{"formula": "3-layer MoS2 slab with the stacking sequence AbA BcB AbA", "case": "sites lettered from the bottom, anions in capitals, doped by two symmetric gates, carriers at 300 K, atoms held fixed, steps are vacuum above minus below, each extrapolated to the plane midway between the outermost atoms", "xc": "DFT (LDA)", "remark": "the same calculation in r2SCAN+rVV10 missed its lab check", "electrostatic potential step with 3×10¹³ electrons per cm² [mV]": 0.0}